DFT results

According to SOGGA, Sn8Pb (I4/mmm) (remark: doubtful) has a density of states within about 0.2 eV of the Fermi level of 0.480 states/eV per atom.
According to PBEsol, Na2ScTiO4 (P2/m) (under biaxial strain of +2.4% in the (001) plane) has a density of states within about 0.2 eV of the Fermi level of 0.387 states/eV per atom, a spin polarisation near the Fermi level of 90.75 %, a largest spin moment on one atom of 0.760 μB, an energy relative to the unstrained cell of 10.90 meV/atom and a mean in-plane stress, positive in tension of 6.559 GPa.
At the r²SCAN level, BaAgCuSb2 (P4/nmm) shows a density of states within about 0.2 eV of the Fermi level of 0.364 states/eV per atom.
At the LDA level, TiTaSTe3 (P3m1) (fixed ZrTaSTe3 cell) shows a density of states within about 0.2 eV of the Fermi level of 0.720 states/eV per atom.
According to rev-vdW-DF2, BiInAs2 (R3m) has a density of states within about 0.2 eV of the Fermi level of 0.527 states/eV per atom and a mean Fermi velocity of 6.017 10⁵ m/s.
At the r²SCAN level, CoAu5Al2Bi2 (P3m1) (fixed CoAu5In2Bi2 cell) (remark: doubtful) shows a density of states within about 0.2 eV of the Fermi level of 0.429 states/eV per atom.
At the r²SCAN level, Cu3Ag (Pmmn) shows a density of states within about 0.2 eV of the Fermi level of 0.315 states/eV per atom.
According to LDA, TaMoNiAl (F-43m) (-0.75% uniaxial deformation along [001]) has a density of states within about 0.2 eV of the Fermi level of 0.523 states/eV per atom and a mean Fermi velocity of 2.356 10⁵ m/s.
According to OFR2, Hf2TiRu (P4/mmm) (under biaxial strain of -1.5% in the (001) plane) has a density of states within about 0.2 eV of the Fermi level of 1.152 states/eV per atom, a mean Fermi velocity of 3.072 10⁵ m/s and a mean in-plane stress, positive in tension of -3.660 GPa.
According to r²SCAN, CrRh3 (Pm-3m) has a density of states within about 0.2 eV of the Fermi level of 0.990 states/eV per atom, a mean Fermi velocity of 5.078 10⁵ m/s, a spin polarisation near the Fermi level of 23.36 % and a largest spin moment on one atom of 2.880 μB.
At the OFR2 level, Hf2TaSe6 (R-3) (-0.8% biaxial strain in the (0001) plane) shows a density of states within about 0.2 eV of the Fermi level of 0.398 states/eV per atom.
According to PBEsol, Zr4AlCN4 (Imm2) (fixed Zr4CrCN4 cell) has a density of states within about 0.2 eV of the Fermi level of 0.234 states/eV per atom.